First-principles data

| crystal | symmetry | theory | λ_ep (r2SCAN) |
|---|---|---|---|
| orthorhombic ScMoBC | Cmcm | linear response in r²SCAN | 0.28 |